Simulation summary

| compound | space group | method | result |
|---|---|---|---|
| Hf5Fe3 | P4/mmm | r2SCAN | interband imaginary permittivity ε″ at 0.5 eV 41; interband imaginary permittivity ε″ at 0.75 eV 35; interband imaginary permittivity ε″ at 1 eV 34; interband imaginary permittivity ε″ at 1.25 eV 31; interband imaginary permittivity ε″ at 1.5 eV 28; interband imaginary permittivity ε″ at 2 eV 21 |
| Y2Sc2Ga2O | I4/mmm | r2SCAN | interband imaginary permittivity ε″ at 0.5 eV 18; interband imaginary permittivity ε″ at 0.75 eV 26; interband imaginary permittivity ε″ at 1 eV 37; interband imaginary permittivity ε″ at 1.25 eV 38; interband imaginary permittivity ε″ at 1.5 eV 28; interband imaginary permittivity ε″ at 2 eV 15 |
| HfTi2C | Cmmm | r2SCAN | interband imaginary permittivity ε″ at 3 eV 9.0; interband imaginary permittivity ε″ at 5 eV 11 |
| Ni2YGe3 | I4/mmm | r2SCAN | interband imaginary permittivity ε″ at 3 eV 12; interband imaginary permittivity ε″ at 5 eV 9.9 |
| AlAu4Ag | Cmmm | r2SCAN | interband imaginary permittivity ε″ at 3 eV 6.7; interband imaginary permittivity ε″ at 5 eV 4.3 |
| NbPd15Zn4 | P4/mmm | r2SCAN | interband imaginary permittivity ε″ at 0.5 eV 133; interband imaginary permittivity ε″ at 0.75 eV 89; interband imaginary permittivity ε″ at 1 eV 37; interband imaginary permittivity ε″ at 1.25 eV 30; interband imaginary permittivity ε″ at 1.5 eV 30; interband imaginary permittivity ε″ at 2 eV 24 |
| SnAu2AgTe4 | I-42m | r²SCAN+rVV10 | interband imaginary permittivity ε″ at 0.5 eV 2.8; interband imaginary permittivity ε″ at 0.75 eV 6.9; interband imaginary permittivity ε″ at 1 eV 14; interband imaginary permittivity ε″ at 1.25 eV 9.9; interband imaginary permittivity ε″ at 1.5 eV 8.3; interband imaginary permittivity ε″ at 2 eV 5.0 |
| La2Cu15Al2 | R-3m | r2SCAN | interband imaginary permittivity ε″ at 0.5 eV 139; interband imaginary permittivity ε″ at 0.75 eV 85; interband imaginary permittivity ε″ at 1 eV 50; interband imaginary permittivity ε″ at 1.25 eV 30; interband imaginary permittivity ε″ at 1.5 eV 21; interband imaginary permittivity ε″ at 2 eV 12 |